Computed values

a dielectric-dependent hybrid + SOC predicts that the interface of β-AlIn₀.₅Ga₀.₅O₃ with β-In₀.₂₅Ga₁.₇₅O₃, strained to β-In₀.₂₅Ga₁.₇₅O₃ (010) (remark: this method failed a lab check: barrier for holes) has a valence band offset of β-AlIn₀.₅Ga₀.₅O₃ with respect to β-In₀.₂₅Ga₁.₇₅O₃ of -0.0261 eV.
a dielectric-dependent hybrid + SOC gives SrZrO3/BaTiO3 on NdScO3(001) a valence band offset of SrZrO₃ with respect to BaTiO₃ of -0.902 eV, a computed band gap of SrZrO₃ of 5.88 eV and a computed band gap of BaTiO₃ of 3.15 eV.
HSE06 + SOC gives the interface of AlN with In₀.₁₈₇₅Al₀.₈₁₂₅N, strained to AlN (0001) (remark: this method failed a lab check: barrier for holes) a valence band offset of AlN with respect to In₀.₁₈₇₅Al₀.₈₁₂₅N of -0.742 eV.
a dielectric-dependent hybrid + SOC predicts that PbZrO3/KTaO3 on Sr0.5Pb0.5Hf0.5Sn0.5O3(001) has a valence band offset of PbZrO₃ with respect to KTaO₃ of 0.783 eV, a computed band gap of PbZrO₃ of 3.50 eV and a computed band gap of KTaO₃ of 3.59 eV.
a dielectric-dependent hybrid + SOC predicts that the interface of PbHfO₃ with BaZrO₃, strained to PbHfO₃ (001) has a valence band offset of PbHfO₃ with respect to BaZrO₃ of 1.06 eV, a computed band gap of PbHfO₃ of 3.48 eV and a computed band gap of BaZrO₃ of 5.28 eV.
HSE06 + SOC gives AlSb/CdSe on AlSb(110) a valence band offset of AlSb with respect to CdSe of 1.16 eV, a computed band gap of AlSb of 1.54 eV and a computed band gap of CdSe of 1.34 eV.
HSE06 + SOC predicts that the interface of ZnSe with Ge, strained to Cd₀.₃₁₂₅Mg₀.₆₈₇₅S (110) has a valence band offset of ZnSe with respect to Ge of -1.57 eV, a computed band gap of ZnSe of 2.20 eV and a computed band gap of Ge of 0.505 eV. As measured, the interface of Ge with ZnSe has a valence band offset of 1.52 eV (in size).
a dielectric-dependent hybrid + SOC predicts that PbTiO3/K0.5Ag0.5Ta0.75Sb0.25O3 on K0.5Ag0.5Ta0.75Sb0.25O3(001) has a valence band offset of PbTiO₃ with respect to K₀.₅Ag₀.₅Ta₀.₇₅Sb₀.₂₅O₃ of 1.10 eV, a computed band gap of PbTiO₃ of 2.44 eV and a computed band gap of K₀.₅Ag₀.₅Ta₀.₇₅Sb₀.₂₅O₃ of 3.87 eV.
HSE06 + SOC predicts that Ge/In0.0625Al0.9375As0.75P0.125Sb0.125 on GaAs(110) has a valence band offset of Ge with respect to In₀.₀₆₂₅Al₀.₉₃₇₅As₀.₇₅P₀.₁₂₅Sb₀.₁₂₅ of 0.903 eV, a computed band gap of Ge of 0.711 eV and a computed band gap of In₀.₀₆₂₅Al₀.₉₃₇₅As₀.₇₅P₀.₁₂₅Sb₀.₁₂₅ of 1.55 eV.
a dielectric-dependent hybrid + SOC gives SrZrO3/PbZr0.25Ti0.75O3 on BiScO3(001) a valence band offset of SrZrO₃ with respect to PbZr₀.₂₅Ti₀.₇₅O₃ of -1.41 eV, a computed band gap of SrZrO₃ of 5.88 eV and a computed band gap of PbZr₀.₂₅Ti₀.₇₅O₃ of 2.49 eV.
a dielectric-dependent hybrid + SOC predicts that β-Ga2O3/β-AlIn0.25Ga0.75O3 on β-Ga2O3(001) (remark: this method failed a lab check: barrier for holes) has a valence band offset of β-Ga₂O₃ with respect to β-AlIn₀.₂₅Ga₀.₇₅O₃ of 0.138 eV.
a dielectric-dependent hybrid + SOC gives β-AlGaO3/β-Al0.5Ga1.5O3 on β-Ga2O3(001) (remark: this method failed a lab check: barrier for holes) a valence band offset of β-AlGaO₃ with respect to β-Al₀.₅Ga₁.₅O₃ of -0.159 eV.